{"formula": "Mo2Rh5Co", "sg": "Amm2, orthorhombic", "case": "neutral N interstitial defect (N_{i}), 32-atom cell", "xc": "r²SCAN", "density of states within about 0.4 eV of the Fermi level [states/eV per atom]": 0.718, "spin polarisation near the Fermi level [%]": 2.12, "largest spin moment on one atom [μB]": 1.666}
{"formula": "Li2CaHfF8", "sg": "I-4, tetragonal", "case": "neutral native Hf interstitial (Hf_{i}), 24-atom cell, from the pure elements", "xc": "SevenNet-0 (machine-learned potential)", "formation energy [eV]": 6.2}
{"formula": "Co6GaAl5", "sg": "Cmmm, orthorhombic", "xc": "GGA-PBEsol", "lowest optical phonon at the zone centre (negative if imaginary) [cm⁻¹]": 148.2}
{"formula": "MgCd3Te4", "sg": "Amm2, orthorhombic", "case": "Bi replacing Te (BiTe) (next to 2 Cd and 2 Mg), 1 in 16", "xc": "HSE", "remark": "doubtful: it includes the strain energy of another functional's geometry", "substitution energy [eV]": 2.7}
{"formula": "InAl2As3 (010) surface", "sg": "Pmn2_1, orthorhombic", "case": "12.4 Å film", "xc": "HISS", "remark": "doubtful: it includes the strain energy of another functional's geometry", "surface energy [J/m²]": 0.7}
{"formula": "Y3NbO7", "sg": "C222_1, orthorhombic", "case": "neutral vacant Y site (VY) (7-fold site), 44-atom cell", "xc": "r²SCAN", "net spin moment of the cell [μB]": 3, "largest spin moment on one atom [μB]": 0.818}
{"formula": "KCuHfS3", "sg": "Cmcm, orthorhombic", "case": "neutral antisite Cu on the Hf sublattice (CuHf), 36-atom cell, from the pure elements", "xc": "r²SCAN+rVV10", "formation energy [eV]": 6.6}
{"formula": "BaWN3 (001) surface", "sg": "C2/m, monoclinic", "case": "12.4 Å film", "xc": "optB88-vdW", "calculated band gap [eV]": 1.2}
{"formula": "SrAg2GeSi", "sg": "I4mm, tetragonal", "xc": "r²SCAN", "volume [Å³ per atom]": 21}
{"formula": "RbSnTe2S", "sg": "P-1, triclinic", "xc": "vdW-DF3-opt1", "remark": "doubtful: it includes the strain energy of another functional's geometry", "formation energy [eV per atom]": -0.6}
{"formula": "Ga2SeS", "sg": "R3m, rhombohedral", "case": "two-dimensional structure, 2 layers", "xc": "r²SCAN+D3(BJ)", "mean distance to the nearest neighbour [Å]": 2.393, "height between the outermost atoms [Å]": 12.60, "mean spacing of the layers [Å]": 7.931}
{"formula": "FePtPd2Ni4", "sg": "Pmmm, orthorhombic", "case": "neutral antisite Fe on the Ni sublattice (FeNi) (next to 4 Ni, 4 Pd and 4 Pt), 32-atom cell", "xc": "PBEsol+DMFT", "largest lasting moment of a d shell in the paramagnet [μB]": 2.729, "largest instantaneous moment of a d shell [μB]": 2.892}
{"formula": "W4Ni3 (010) surface", "sg": "Cm, monoclinic", "case": "4.0 Å film", "xc": "r²SCAN+rVV10", "remark": "doubtful: the cell's symmetry or starting geometry may have kept it from a lower structure", "work function [eV]": 4.5}
{"formula": "discandium trisulfide (Sc2S3)", "sg": "C2/c, monoclinic", "xc": "r²SCAN", "calculated widest gap near the Fermi level [eV]": 1.342, "calculated gap between filled and empty levels [eV]": 1.342, "measured": "Sc2S3 (Fddd): band gap = 2.78 eV"}
{"formula": "Ir3RhAl4", "sg": "I4/mmm, tetragonal", "case": "Zn replacing Al (ZnAl), 1 in 16", "xc": "r²SCAN", "density of states within about 0.4 eV of the Fermi level [states/eV per atom]": 0.216}
{"formula": "pentaniobium trisilicide (Nb5Si3)", "sg": "Fmmm, orthorhombic", "case": "Ge replacing Si (GeSi) (9-fold site), 1 in 12", "xc": "SevenNet-0 (machine-learned potential)", "substitution energy [eV]": 0.6}
{"formula": "Hf3Si2", "sg": "P4/mbm, tetragonal", "case": "Ga replacing Si (GaSi), 1 in 12", "xc": "HSE", "substitution energy [eV]": 0.9}
{"formula": "FeIr3Zn2 (010) surface", "sg": "Cmmm, orthorhombic", "case": "12.7 Å film", "xc": "HSE", "magnetic moment [μB per atom]": 0.8}
{"formula": "RhPt2Sn4 (10-11) surface", "sg": "R-3m, rhombohedral", "case": "7.2 Å film", "xc": "r²SCAN", "mean distance to the nearest neighbour [Å]": 2.669, "distance between the film's outermost nuclei [Å]": 5.595, "shortest distance between two atoms [Å]": 2.631}
{"formula": "AgCu2PS4", "sg": "Pmn21", "case": "Sb substituting for S (site 1 of 3), 1 in 16", "xc": "r²SCAN", "substitution energy [eV]": 2.1}
{"formula": "Ti2GaSn3", "sg": "Pm", "xc": "MACE-MPA-0 (machine-learned potential)", "volume [Å³ per atom]": 20}
{"formula": "Sr4Se3Te", "sg": "I4/mmm", "xc": "DD-r²SCANH", "calculated band gap [eV]": 3.4}
{"formula": "Pt2NiCu3", "sg": "I4_1/amd, tetragonal", "xc": "GGA-PBEsol", "elastic constant C33 [GPa]": 275.9, "elastic constant C44 [GPa]": 93.40, "Poisson's ratio (Hill average)": 0.362, "longitudinal speed of sound in a polycrystal [km/s]": 4.648, "transverse speed of sound in a polycrystal [km/s]": 2.159, "elastic Debye temperature [K]": 311.9}
{"formula": "Hf2GaAl3", "sg": "R-3m, rhombohedral", "case": "Sc replacing Hf (ScHf), 1 in 8", "xc": "HSE", "density of states within about 0.4 eV of the Fermi level [states/eV per atom]": 0.279}